According to DFT (LDA), tetragonal Ti2Ru2CoCuAl2 [P-4m2, no. 115] has a bulk modulus B0 of 214 GPa. According to DFT-PBEsol, orthorhombic Sr2AuSn [Amm2, no. 38] (at the lattice parameters of Sr2AuAl) has a bulk modulus B0 of 44 GPa. At the PET-OMat-S (machine-learned potential) level, Zr3Pt2NiSi3 [Imm2] shows a bulk modulus B0 of 152 GPa. At the DFT-r2SCAN level, tetragonal GaBN2 [P-4m2, no. 115] shows a bulk modulus B0 of 268 GPa.